formula, case, functional, remark, vertical -1 → -2 trap level referenced to the VBM of 4H-SiC [eV], Franck-Condon relaxation energy in charge state -2 after the vertical transition from -1 [eV], ΔQ = (Σ m_i ΔR_i²)^½ between charge states -1 and -2 [amu^½ Å]
near-interfacial O_i defect in the SiO2-on-4H-SiC(1-100) structure, "interface 2, 0.1 Å into a-SiO2, charge +2: bonded to 1 C + 2 Si, charge -2: bonded to 2 Si", HSE06 hybrid DFT, one site in one model; a metastable level; its rebonding leaves an atom further out short of a bond; its depth differs with its charge; this method missed its lab check; includes rebonding, 3.44, 1.28, 19.6